Computed values

Formula & System & Functional & Remark & Result \\
\hline
isolated slab with 6 metal-atom layers built from bulk P42/nmc Hf0.5Zr0.5O2 in the (101) orientation & indexed on a 3.6 × 3.6 × 5.2 Å cell, Hf and Zr in alternate planes, 1×2 cell, bare & one-shot HSE06 on r²SCAN+rVV10 orbitals and geometries & not checked against measurements; the k-mesh can miss a band edge & electron affinity (from the bulk band edge, face with the higher vacuum level) 2.25 eV; electron affinity (from the bulk band edge, face with the lower vacuum level) 2.22 eV \\
vacuum-separated HfO2 (010) slab containing 6 cation planes and constructed from the non-centrosymmetric orthorhombic structure (space group Pca2_1) & polar axis c, with 2 NH3 taken up on each face per 26 Å² cell & one-shot HSE06 on r²SCAN+rVV10 orbitals and geometries & not checked against measurements; sensitive to the arrangement of H; the k-mesh can miss a band edge & electron affinity (from the bulk band edge, mean of both faces) -0.23 eV \\
freestanding ZrO2 membrane with (100) faces and 6 cation layers, derived from the antipolar orthorhombic Pbca polymorph & indexed on a 10.1 × 5.3 × 5.1 Å cell, at +1.5% biaxial strain, bare & r²SCAN+rVV10 & not checked against measurements; the k-mesh can miss a band edge & electron affinity (from the bulk band edge, mean of both faces) 3.59 eV \\
free-standing θ-Al2O3(001) slab (C2/m) with 7 cation layers & indexed on a 11.8 × 2.9 × 5.6 Å cell, bare & one-shot HSE06 on r²SCAN+rVV10 orbitals and geometries & not checked against measurements; the k-mesh can miss a band edge & electron affinity (from the bulk band edge, face with the higher vacuum level) 4.46 eV; electron affinity (from the bulk band edge, face with the lower vacuum level) 2.69 eV \\